We ran ωB97X-D3(BJ) on gaseous InCl2(OPh)⁻ (doublet, anion of: dichloro(phenoxo)indium) and found that its In Hirshfeld charge is 0.35 e, its q$_{Hirshfeld}$ per Cl atom is -0.40 e, its Hirshfeld charge on the phenoxo ligand is -0.55 e, its Hirshfeld ρ$_{s}$(In) is 0.69, its min. Hirshfeld spin on one Cl atom is 0.10 and its maximum Hirshfeld spin population ρ$_{s}$(Cl) is 0.11.